RPBE//rev-vdW-DF2 gives cyclo[C(CH3)(O)CHCHCHCHCH] adsorbed on Mo(110) (remark: the same calculation in rev-vdW-DF2 missed its lab check) a formation energy (against CH4(g), H2O(g) and H2(g)) of 7.28 eV.